compound & space group & theory & remark & top optical phonon [cm⁻¹] \\
\hline
ordered Cd$_{0.75}$Zn$_{0.25}$S & #156 & DFT (PBE) & without LO-TO splitting & 309 \\